At the r²SCAN level, AlTa2O6 (P42/mnm) shows a largest local moment of 0.18 μB, a magnetic polarization J of 0.00 T and an E(lowest non-FM order) − E(FM) of -11 meV per magnetic atom.
According to r²SCAN, the Fe-Zn-Ga compound Fe4ZnGa (C2/m, #12) has a largest local moment of 2.58 μB, a magnetic polarization J of 1.54 T, an unsigned degree of spin polarisation at E_F of 9 % and an E(lowest non-FM order) − E(FM) of 106 meV per magnetic atom.